With rSCAN, we obtain for Hf₂O₉Pb₃Sn [P4mm] (remark: doubtful: it includes the strain energy of another functional's geometry) a formation energy of -2.4 eV per atom.